Compound; Symmetry; System; Functional; Remark; Result
amorphous InGaZnO_x (In/Ga/Zn molar ratio 3/2/1); -; "O atom (bonded to 2 In, 1 Ga and 1 Zn; 3.20 Å from the defect) at an O vacancy with one H 3.5 Å away (charge -1; as H on metal; the missing O was bonded to 1 Ga and 3 Zn; the metals nearest to the vacant site are Zn at 1.5 Å, Ga at 1.7 Å, Zn at 2.0 Å, In at 3.3 Å and Ga at 3.5 Å)"; DFT (r2SCAN); "not checked against measurements; a learned potential made the glass; metals trap two of the electrons, and in HSE06 such forms are almost never as stable as charge +1; without the cell's charged background, about 0.2 eV higher per unit of positive charge; with the core hole its sign may differ"; "initial-state oxygen 1s core-electron binding energy minus its mean value in the film without defects 0.52 eV; O 1s BE shift (initial state only, same atom, defective minus pristine) -0.10 eV"
bare WC(0001), ending in W; -; ordered monolayer of the thiol C18H38S (R-SH → RS* + ½ H2, R = octadecyl), 5.47 molecules per nm², 2 per cell; r2SCAN+rVV10 on rev-vdW-DF2 geometries; "this kind of calculation missed its lab check; such changes were mostly too negative"; work function shift ΔΦ on coating -2.72 eV
antipolar Pbca phase of Hf₀.₂₅Zr₀.₇₅O₂ with Sc substituted on 6.25% of the cation sites and 1.56% of the O sites vacant for charge compensation; -; zero stress, one Zr₂₃Hf₇Sc₂O₆₃ special quasirandom structure (SQS); r2SCAN+rVV10; not checked against measurements; "shortest edge length of the pseudo-cubic unit cell 5.024 Å; intermediate pseudo-cubic cell parameter 5.086 Å; maximum pseudocubic lattice parameter 5.243 Å"
intermediate of the gas-phase ligand exchange Ti(CH3CH(CH3)O)4 + BH3 → TiH(CH3CH(CH3)O)3 + BH2OCH(CH3)2; -; singlet spin state, old bonds retained alongside the new; ωB97M-V//ωB97X-D3(BJ); not checked against measurements; relative enthalpy at 298 K (vs. separated reactants) -119.5 kJ/mol
Cl substituted at Al sites of the Al₃Sc(111)/wurtzite AlN(000-1) coincidence interface, N-terminated on the AlN side; -; A = 1.16 nm² per solute, coincidence lattice of 4:13 surface meshes, azimuthal rotation 13.9°, AlN strained by 3.2% and 3.2%; RPBE; "not checked against measurements; an idealized interface, with no sites tried inside the AlN; the solute relaxes over 1 Å off that site"; lowest segregation energy, referenced to a substitutional site in bulk Al₃Sc (negative values favour segregation) -2.00 eV
gaseous NSi2H6; -; name: disilylaminyl radical; G0W0@ωB97X-D3(BJ)//ωB97X-D3(BJ); not checked against measurements; "binding energy of the occupied level numbered 1 from the HOMO, degenerate sets counted once 10.2 eV; binding energy of the occupied level numbered 2 from the HOMO, degenerate sets counted once 10.8 eV; binding energy of the occupied level numbered 3 from the HOMO, degenerate sets counted once 11.2 eV; binding energy of the occupied level numbered 4 from the HOMO, degenerate sets counted once 12.5 eV; binding energy of the occupied level numbered 5 from the HOMO, degenerate sets counted once 12.7 eV; binding energy of the occupied level numbered 6 from the HOMO, degenerate sets counted once 13.1 eV"
O vacancy decorated with 2 H near the interface of amorphous HfO₂ on amorphous SiO₂ (model no. 2); -; 1.0 Å into the a-HfO₂ from interface 1; hybrid DFT (HSE06); "one site in one model; not checked against measurements"; E_bind (>0 if bound) with respect to 2 separate H_i at 5.0 Å inside a-HfO₂, EF at the a-HfO₂ conduction-band minimum -0.93 eV
reconstructed a-Al₂O₃ surface with F; -; one impact of a neutral 50 eV Ar atom, incidence along the surface normal, lateral distance 0.41 Å to the Al atom 1.6 Å below the top and 1.94 Å to the O atom 0.8 Å below the top, slab temperature 0 K, at peak projectile force; r2SCAN molecular dynamics; "one trajectory, not a mean; a learned potential made the glass"; "force felt by the impacting particle 80.3 eV/Å; distance between the projectile and the nearest Al atom 1.37 Å; projectile depth below the topmost host atom (negative if above) 0.47 Å; projectile kinetic energy 14.25 eV"
m-hafnium(IV) oxide; -; W–Al defect pair (W_Hf–Al_Hf), charge 0, spin 1/2, about C1 symmetry, nucleus: Al with 6 O at 1.85 to 2.18 Å, part of the defect, 3.8 Å from the atom with the most spin; PBEsol on HSE06 geometries; the isotropic part lacks core polarization; "isotropic component of the aluminum-27 hyperfine interaction 2.29 MHz; ²⁷Al anisotropic hyperfine constant b (A∥ = a + 2b) 0.47 MHz"
Ir(MeCp) adsorbed on Ir(111) precovered with 3.7 N per nm²; -; 1.61 nm² cell; rev-vdW-DF2; "this method missed its lab check on clean surfaces; the clean surface's cell may differ in width"; ΔΔE_ads vs. clean surface (positive = weaker binding) 0.04 eV
ReCl₅ + (CH₃)₃CNH₂ → Re((CH₃)₃CNH)Cl₄ + HCl (protonolysis, gas phase); -; -; r2SCAN-D4//ωB97X-D3(BJ); "the same calculation in ωB97M-V missed its lab check on transition metals' reaction enthalpies; strong spin-orbit coupling is left out"; 298 K reaction enthalpy -53.5 kJ/mol
amorphous-phase Zn₂SiO₄; -; reaction Si-O + H2 → Si-H + H-O of one molecule with one Si-O bond, at one 1.65 Å bond picked for a low product, with the attacked Si bonded to 4 O, and the leaving O to 1 Si and 2 Zn at angles of 91° and 111° to the bond, before the molecule comes; r2SCAN+rVV10; a learned potential made the glass; "net charge on the attacked Si by Bader partitioning 3.22 e; QTAIM charge of the leaving O atom -1.46 e"
Al(NMe2)3 adsorbed on bare monoclinic ZrO2(-111); -; adsorbed as the whole molecule, 0.75 per square nanometre; r2SCAN+rVV10; -; "distortion energy of the surface on adsorption 0.94 eV; adsorbate distortion energy 2.05 eV; interaction energy of the deformed adsorbate and surface -7.00 eV; nonlocal correlation contribution to the adsorption energy (dispersion) -0.81 eV"
Si₀.₅Ge₀.₅(001)(2×1) with chemisorbed H on all spectator sites; -; band of the antisymmetric deformation of GeH3 bonded to Si (4 modes per cell) at the reacting site after the step Ge2H6(g) → GeH3* + GeH3* (at the two atoms of one dimer (bare Si and bare Si)), cell area 2.5 nm²; r2SCAN+rVV10; the product may have lower forms; "min. harmonic freq. in the band 875 cm^-1; ν̃_harm of the band's highest-wavenumber component 881 cm^-1"
pristine Ag(111); -; ordered monolayer of the phosphonic acid C2H7O3P (R-PO(OH)2 → RPO3H* + ½ H2, R = ethyl), 3.97 molecules/nm², 2 per cell; optB88-vdW on rev-vdW-DF2 geometries; "not checked against measurements; noisy by about 0.05 eV"; work function Φ of the uncoated substrate 4.81 eV
a Si vacancy near the interface of ZrO2/SiO2 on Si(001); -; 1.7 Å into the Si from interface 1, the upper (001) face of Si against SiO2, at a site bonded to 4 Si, Fermi level at the VBM of Si, against Si; HISS; "one site in one model; includes a wider rearrangement of the stack; not checked against measurements"; "E_f (q = 0) 3.92 eV; E_f (q = -1) 4.76 eV"
the reaction CH3OH* → CH3* + OH* on Ru(10-15) precovered with 1.8 (Cp) per nm²; -; 1.69 nm² cell; harmonic transition-state theory on RPBE//rev-vdW-DF2; -; "decadic logarithm of the forward rate coefficient in s⁻¹ at 200 °C -3.8; decadic logarithm of the forward rate coefficient in s⁻¹ at 300 °C -1.0; decadic logarithm of the forward rate coefficient in s⁻¹ at 400 °C 1.0; 300 °C reverse rate constant per site at unit coverages, log10(k/s⁻¹) -13.0; log10 of the reactive sticking coefficient at 300 °C, neglecting site blocking by the layer -16.1"
Zn substituting for Cu at the Σ5 (210)[001] symmetric tilt grain boundary in fcc Cu; -; one Zn atom per 0.14 nm² of boundary, pulled along its normal at 0 K with the lateral lattice held, 30-site bicrystal 3.6 Å across at its narrowest with boundaries 12 Å apart, strain counted from the clean bicrystal's length, tension positive; DFT (PBEsol); not fully relaxed; normal stress at 21% strain 13.2 GPa
4H-carborundum; -; C–Mg defect pair (Cᵢ–Mg_Si), 4H polytype, charge +1, spin 1/2, on the quasi-cubic site of Si, about Cs symmetry, nucleus: Si with 4 C at 1.88 to 1.91 Å, 2.39 Å from the atom with the most spin; PBEsol on HSE06 geometries; -; ∫(ρ↑ − ρ↓) dV over the atom's Voronoi cell 0.042 electrons
α-cristobalite SiO2(101) with 2.4 OSiMe3 and 2.4 OH per nm²; -; Al atom (bonded to H and 2 C, and to O of the surface) of intact adsorbed AlHMe2, coverage 0.61 per nm²; PBEsol ΔSCF on r2SCAN+rVV10 geometries; "its lab check passed, but had no case like this; one of several forms of this termination; its calibration, in a metal, may not carry over"; BE(Al 2p3/2) relative to E_vac of the surface prior to adsorption (single-line experimental calibration) 77.43 eV
amorphous Ga-Zn mixed oxide with a molar Ga-to-Zn ratio of 1:5; -; "Zn atom (bonded to 4 O; 3.45 Å from the defect) at interstitial H (charge +1; as a hydroxyl; nearest metals Zn at 2.4 Å, Zn at 2.5 Å, Zn at 2.6 Å, Zn at 2.8 Å and Zn at 2.8 Å)"; DFT (r2SCAN); "such values missed their lab check; a learned potential made the glass"; "C_Q(⁶⁷Zn) 35.9 MHz; quadrupolar asymmetry 0.50"
cubic yttrium sesquioxide; Ia-3, cubic; Cu dopant on an Y site, charge +1, spin 1/2, on the Y site with 6 O at a mean 2.28 Å, about C1 symmetry, nucleus: Y with 6 O at 2.20 to 2.29 Å, 2.27 Å from the atom with the most spin; PBEsol on HSE06 geometries; "hardly checked against measurements for such a metal; the isotropic part lacks core polarization"; "⁸⁹Y Fermi contact coupling a_iso 6.90 MHz; Y-89 axial HFCC b (A∥ = a_iso + 2b) 0.00 MHz"
pristine Al(111); -; Cl atom (bonded to Al of the surface) of the adsorbed product of the step BCl3 → BCl2* + Cl*, adsorbate coverage of 0.91 per nm²; r2SCAN ΔSCF on r2SCAN+rVV10 geometries; "its lab check passed, but had no case like this; the product may have lower forms"; binding energy of the Cl 2p3/2 photoemission line (zero at the Fermi level, calibrated using one measured line) 198.06 eV
amorphous In-Zn oxide (In:Zn = 1:2); -; Zn atom (bonded to 5 O at 2.09 to 2.27 Å), defect-free, quenched sample 5; r2SCAN with semicore states; "such values missed their lab check; a learned potential made the glass"; C_Q(⁶⁷Zn) 20.7 MHz